Calculated properties

crystal & symmetry & theory & ΔH$_{f}$ [eV per atom] \\
\hline
Ba$_{3}$PoS$_{2}$ & No. 194 & r²SCAN+rVV10 & -2.20 \\